Task: estimate the r²SCAN+U result for CaAg2PuCl8 (space group P2/m, no. 10).
Answer: DOS-weighted average of E − E_VBM over occupied Cl 3p states -2.73 eV

Q: What does r²SCAN+rVV10 give for Na3Bi2CrSe6 (space group C2/m, no. 12)?
A: The DOS-weighted average of E − E_VBM over occupied Se 4p states is -2.30 eV.